DFT results

PET-OMat-S (machine-learned potential) run on L10 CoPt in P4/mmm, silver-for-cobalt substitution, substitution level 1/16 finished: energy of substitution = 0.75 eV
r2SCAN+D3(BJ) run on Hf2ZrS3Se3 in Cm finished: hole effective mass (harmonic mean over directions) = 0.300 m0, energy of mixing ΔE_mix (reference states: HfSSe and ZrSSe, both in space group Cm) = -0.177 meV/atom
HSE06 run on TiTaWRu in P4mm, (110) surface plane, film 17.7 angstroms in thickness finished: vacuum work function = 4.59 eV
r2SCAN run on ordered In0.75Ga0.25Bi in P-43m, silicon-for-gallium substitution, substitution level 1/4 finished: lattice parameter a = 6.478 Å, average bond length at the dopant site (10 nearest neighbors) = 3.207 Å, relative variation of the volume per atom = 0.920 %